r2SCAN run on Ca5Sn2As6 in Pbam, No. 55, no spin finished: enthalpy of formation = -1.0 eV per atom
r2SCAN run on Th3In in P4122 finished: enthalpy of formation = -0.1 eV per atom